DFT results

* BaCa$_2$BiAs (P4mm, #99): r²SCAN + spin-orbit coupling thermoelectric power of the undoped crystal parallel to the a axis at 900 K -534 uV/K, Seebeck coefficient along c at zero doping and T = 900 K -836 uV/K
* Ag$_3$TaSe$_3$S (R3m, #160): HSE06 high-frequency dielectric constant 4.75, index of refraction (n) 2.18, birefringence Δn 0.020, sub-gap reflectivity R 0.138, α$_e$ 30.3 Å³ per formula unit